DFT results

1. monoclinic hafnia [P2_1/c, no. 14], hydrogen interstitial neighboring carbon replacing oxygen, on the O site with 3 Hf neighbours at a mean 2.08 Å, net spin 0 μB at charge +3 and 1 μB at charge +2, in a metastable form at charge +3: DD-r2SCAN (remark: it has rearranged away from the named sites; one charge is never the lowest (negative U); the carrier changes its orbital on the way; one vibration describes it poorly; the host also self-traps holes; from an extrapolated curve; such barriers missed their lab check, and real ones can be far lower) Marcus capture barrier (hole capture at charge +2) 0.02 eV